Simulation summary

- Hf3ZrC2Se2 (space group P3m1): DFT (r2SCAN) (remark: metallic, and in good metals electrons carry most of the heat) bulk modulus divided by modulus of rigidity 1.41, longitudinal sound velocity vL 5.55 km s⁻¹, speed of sound (transverse waves) 3.35 km s⁻¹, average sound velocity 3.70 km s⁻¹, Debye temperature 438 K, κ_min 1.1 W/m-K
- CuCa₂F₆ (space group Cmce, No. 64): DFT (r2SCAN) bulk modulus divided by modulus of rigidity 2.11, longitudinal sound velocity vL 6.16 km s⁻¹, speed of sound (transverse waves) 3.32 km s⁻¹, average sound velocity 3.71 km s⁻¹, Debye temperature 471 K, κ_min 1.3 W/m-K
- Ni₃Y₂B₆ (space group Cmmm, No. 65): DFT (r2SCAN) (remark: metallic, and in good metals electrons carry most of the heat) bulk modulus divided by modulus of rigidity 1.33, longitudinal sound velocity vL 8.06 km s⁻¹, speed of sound (transverse waves) 4.94 km s⁻¹, average sound velocity 5.46 km s⁻¹, Debye temperature 742 K, κ_min 2.1 W/m-K
- MnCu₆O₈ (space group Fm3̄m, No. 225): r²SCAN+U bulk modulus divided by modulus of rigidity 4.32, longitudinal sound velocity vL 6.23 km s⁻¹, speed of sound (transverse waves) 2.62 km s⁻¹, average sound velocity 2.96 km s⁻¹, Debye temperature 382 K, κ_min 1.2 W/m-K
- ZnHgSe₂ (space group Pmn2₁, No. 31): r²SCAN+rVV10 bulk modulus divided by modulus of rigidity 3.01, longitudinal sound velocity vL 3.50 km s⁻¹, speed of sound (transverse waves) 1.68 km s⁻¹, average sound velocity 1.89 km s⁻¹, Debye temperature 191 K, κ_min 0.44 W/m-K
- VCoBiO₅ (space group P1̄, No. 2): r²SCAN+U bulk modulus divided by modulus of rigidity 1.86, longitudinal sound velocity vL 4.16 km s⁻¹, speed of sound (transverse waves) 2.33 km s⁻¹, average sound velocity 2.59 km s⁻¹, Debye temperature 323 K, κ_min 0.86 W/m-K
- ZrSnP₂O₈ (space group C2/m, No. 12): DFT (r2SCAN) bulk modulus divided by modulus of rigidity 1.71, longitudinal sound velocity vL 5.38 km s⁻¹, speed of sound (transverse waves) 3.08 km s⁻¹, average sound velocity 3.43 km s⁻¹, Debye temperature 423 K, κ_min 1.1 W/m-K
- Ru₂MnV (space group P4/mmm, No. 123): DFT (r2SCAN) (remark: metallic, and in good metals electrons carry most of the heat) bulk modulus divided by modulus of rigidity 2.19, longitudinal sound velocity vL 6.15 km s⁻¹, speed of sound (transverse waves) 3.28 km s⁻¹, average sound velocity 3.66 km s⁻¹, Debye temperature 457 K, κ_min 1.2 W/m-K
- Zn2In2Ga3 (space group C2/m): DFT (r2SCAN) (remark: metallic, and in good metals electrons carry most of the heat) bulk modulus divided by modulus of rigidity 5.11, longitudinal sound velocity vL 3.14 km s⁻¹, speed of sound (transverse waves) 1.24 km s⁻¹, average sound velocity 1.40 km s⁻¹, Debye temperature 155 K, κ_min 0.43 W/m-K
- Ga₈CoEr₂ (space group P4/mmm, No. 123): DFT (r2SCAN) (remark: metallic, and in good metals electrons carry most of the heat) bulk modulus divided by modulus of rigidity 1.67, longitudinal sound velocity vL 4.39 km s⁻¹, speed of sound (transverse waves) 2.54 km s⁻¹, average sound velocity 2.81 km s⁻¹, Debye temperature 324 K, κ_min 0.79 W/m-K
- Zn₄PtPd (space group C2/m, No. 12): DFT (r2SCAN) (remark: metallic, and in good metals electrons carry most of the heat) bulk modulus divided by modulus of rigidity 3.14, longitudinal sound velocity vL 4.37 km s⁻¹, speed of sound (transverse waves) 2.07 km s⁻¹, average sound velocity 2.33 km s⁻¹, Debye temperature 287 K, κ_min 0.81 W/m-K
- Al₇Ir₄La₃ (space group C2/m, No. 12): DFT (r2SCAN) (remark: metallic, and in good metals electrons carry most of the heat) bulk modulus divided by modulus of rigidity 3.05, longitudinal sound velocity vL 4.34 km s⁻¹, speed of sound (transverse waves) 2.08 km s⁻¹, average sound velocity 2.33 km s⁻¹, Debye temperature 259 K, κ_min 0.66 W/m-K
- AgPdTa₃ (space group I4mm, No. 107): DFT (r2SCAN) (remark: metallic, and in good metals electrons carry most of the heat) bulk modulus divided by modulus of rigidity 2.60, longitudinal sound velocity vL 4.44 km s⁻¹, speed of sound (transverse waves) 2.24 km s⁻¹, average sound velocity 2.51 km s⁻¹, Debye temperature 290 K, κ_min 0.75 W/m-K
- MgPd9Ga2 (space group P4/mmm): DFT (r2SCAN) (remark: metallic, and in good metals electrons carry most of the heat) bulk modulus divided by modulus of rigidity 4.06, longitudinal sound velocity vL 4.56 km s⁻¹, speed of sound (transverse waves) 1.96 km s⁻¹, average sound velocity 2.22 km s⁻¹, Debye temperature 269 K, κ_min 0.78 W/m-K
- GaNb₂Sb₃ (space group P4̄m2, No. 115): DFT (r2SCAN) (remark: metallic, and in good metals electrons carry most of the heat) bulk modulus divided by modulus of rigidity 1.45, longitudinal sound velocity vL 5.28 km s⁻¹, speed of sound (transverse waves) 3.16 km s⁻¹, average sound velocity 3.50 km s⁻¹, Debye temperature 381 K, κ_min 0.86 W/m-K
- BaSn2Te3 (space group C2/c): r²SCAN+rVV10 bulk modulus divided by modulus of rigidity 2.62, longitudinal sound velocity vL 2.83 km s⁻¹, speed of sound (transverse waves) 1.43 km s⁻¹, average sound velocity 1.60 km s⁻¹, Debye temperature 143 K, κ_min 0.29 W/m-K
- elemental phosphorus (space group P2/m, No. 10): r²SCAN+rVV10 bulk modulus divided by modulus of rigidity 1.44, longitudinal sound velocity vL 5.05 km s⁻¹, speed of sound (transverse waves) 3.04 km s⁻¹, average sound velocity 3.36 km s⁻¹, Debye temperature 367 K, κ_min 0.83 W/m-K; vs observed: P (red): Debye temperature 800 K (298 K)
- TiCrAgS₄ (space group P2/m, No. 10): DFT (r2SCAN) bulk modulus divided by modulus of rigidity 2.98, longitudinal sound velocity vL 4.56 km s⁻¹, speed of sound (transverse waves) 2.19 km s⁻¹, average sound velocity 2.47 km s⁻¹, Debye temperature 276 K, κ_min 0.70 W/m-K
- Sn₂ScCa (space group Amm2, No. 38): DFT (r2SCAN) (remark: metallic, and in good metals electrons carry most of the heat) bulk modulus divided by modulus of rigidity 1.88, longitudinal sound velocity vL 4.36 km s⁻¹, speed of sound (transverse waves) 2.43 km s⁻¹, average sound velocity 2.71 km s⁻¹, Debye temperature 270 K, κ_min 0.57 W/m-K
- TiHfAs₂Te₂ (space group Imm2, No. 44): DFT (r2SCAN) (remark: metallic, and in good metals electrons carry most of the heat) bulk modulus divided by modulus of rigidity 1.30, longitudinal sound velocity vL 4.62 km s⁻¹, speed of sound (transverse waves) 2.84 km s⁻¹, average sound velocity 3.14 km s⁻¹, Debye temperature 336 K, κ_min 0.74 W/m-K
- VCrF₅ (space group C2/c, No. 15): r²SCAN+U bulk modulus divided by modulus of rigidity 3.27, longitudinal sound velocity vL 5.75 km s⁻¹, speed of sound (transverse waves) 2.68 km s⁻¹, average sound velocity 3.02 km s⁻¹, Debye temperature 381 K, κ_min 1.1 W/m-K
- CrThS3 (space group Pnma): DFT (r2SCAN) bulk modulus divided by modulus of rigidity 2.03, longitudinal sound velocity vL 4.66 km s⁻¹, speed of sound (transverse waves) 2.54 km s⁻¹, average sound velocity 2.84 km s⁻¹, Debye temperature 307 K, κ_min 0.72 W/m-K
- Mo₂W₃V₃ (space group Immm, No. 71): DFT (r2SCAN) (remark: metallic, and in good metals electrons carry most of the heat) bulk modulus divided by modulus of rigidity 2.78, longitudinal sound velocity vL 5.56 km s⁻¹, speed of sound (transverse waves) 2.74 km s⁻¹, average sound velocity 3.08 km s⁻¹, Debye temperature 374 K, κ_min 1.0 W/m-K
- Au₄PtLa (space group R3m, No. 160): DFT (r2SCAN) (remark: metallic, and in good metals electrons carry most of the heat) bulk modulus divided by modulus of rigidity 3.92, longitudinal sound velocity vL 3.39 km s⁻¹, speed of sound (transverse waves) 1.48 km s⁻¹, average sound velocity 1.67 km s⁻¹, Debye temperature 183 K, κ_min 0.48 W/m-K
- ZrNiAl5 (space group P4/mmm): DFT (r2SCAN) (remark: metallic, and in good metals electrons carry most of the heat) bulk modulus divided by modulus of rigidity 1.59, longitudinal sound velocity vL 7.17 km s⁻¹, speed of sound (transverse waves) 4.19 km s⁻¹, average sound velocity 4.65 km s⁻¹, Debye temperature 548 K, κ_min 1.4 W/m-K
- ErCo2Si2 (space group I4/mmm): DFT (r2SCAN) (remark: metallic, and in good metals electrons carry most of the heat) bulk modulus divided by modulus of rigidity 1.48, longitudinal sound velocity vL 6.24 km s⁻¹, speed of sound (transverse waves) 3.72 km s⁻¹, average sound velocity 4.12 km s⁻¹, Debye temperature 507 K, κ_min 1.3 W/m-K
- FeMn₃Ge₂ (space group Ibam, No. 72): DFT (r2SCAN) (remark: metallic, and in good metals electrons carry most of the heat) bulk modulus divided by modulus of rigidity 3.13, longitudinal sound velocity vL 4.39 km s⁻¹, speed of sound (transverse waves) 2.08 km s⁻¹, average sound velocity 2.34 km s⁻¹, Debye temperature 285 K, κ_min 0.80 W/m-K
- In₄PdZr₃ (space group P4/mmm, No. 123): DFT (r2SCAN) (remark: metallic, and in good metals electrons carry most of the heat) bulk modulus divided by modulus of rigidity 2.04, longitudinal sound velocity vL 4.59 km s⁻¹, speed of sound (transverse waves) 2.50 km s⁻¹, average sound velocity 2.79 km s⁻¹, Debye temperature 302 K, κ_min 0.70 W/m-K
- MgRhAl4 (space group Pmma): DFT (r2SCAN) (remark: metallic, and in good metals electrons carry most of the heat) bulk modulus divided by modulus of rigidity 1.78, longitudinal sound velocity vL 6.58 km s⁻¹, speed of sound (transverse waves) 3.73 km s⁻¹, average sound velocity 4.14 km s⁻¹, Debye temperature 479 K, κ_min 1.2 W/m-K
- Ba4Au3Ge20 (space group Pm-3n): DFT (r2SCAN) (remark: metallic, and in good metals electrons carry most of the heat) bulk modulus divided by modulus of rigidity 2.17, longitudinal sound velocity vL 3.97 km s⁻¹, speed of sound (transverse waves) 2.12 km s⁻¹, average sound velocity 2.37 km s⁻¹, Debye temperature 246 K, κ_min 0.55 W/m-K; vs observed: Debye temperature 249 K (type-I clathrate, calorimetric, heat capacity)
- KCoO2 (space group I-42d): r²SCAN+U bulk modulus divided by modulus of rigidity 2.21, longitudinal sound velocity vL 5.23 km s⁻¹, speed of sound (transverse waves) 2.77 km s⁻¹, average sound velocity 3.10 km s⁻¹, Debye temperature 376 K, κ_min 1.0 W/m-K
- Ag₂YSbSe₄ (space group P2/m, No. 10): DFT (r2SCAN) bulk modulus divided by modulus of rigidity 3.11, longitudinal sound velocity vL 3.72 km s⁻¹, speed of sound (transverse waves) 1.77 km s⁻¹, average sound velocity 1.99 km s⁻¹, Debye temperature 205 K, κ_min 0.49 W/m-K